First-principles data

non-crystalline SiO2 with 4.1 surface OH groups per square nanometer, reaction [C2H3O2]* + Hf(NEtMe)4 → NEtMe* + [C2H3O2]Hf(NEtMe)3 (Hf(NEtMe)4 = tetrakis(ethylmethylamido)hafnium) at a full inhibitor layer of acetic acid (bound by AcOH + OH* → C2H3O2* + H2O; 3.4 per nm²), supercell area 1.45 nm², p_gas = 10 Pa / transition-state theory on optB88-vdW//r2SCAN+rVV10 (remark: not checked against measurements; an unconfirmed saddle; one patch of a glass that a learned potential made; the slab has a lower form; with estimated vibrations) / common logarithm of the forward reaction rate coefficient (per second, from the adsorbed state) at 250 °C 6.0
reaction RuH2(PF3)4(g) + 4 O3(g) → Ru(s) + 4 POF3(g) + H2(g) + 4 O2(g) / RPBE//rev-vdW-DF2 (remark: this method missed its lab check, putting depositions too far uphill) / electronic energy of reaction -14.55 eV / thermodynamic driving force as ΔG of reaction at 200 °C, each gas at 1 bar -17.06 eV / thermodynamic driving force as ΔG of reaction at 300 °C, each gas at 1 bar -17.58 eV / thermodynamic driving force as ΔG of reaction at 400 °C, each gas at 1 bar -18.08 eV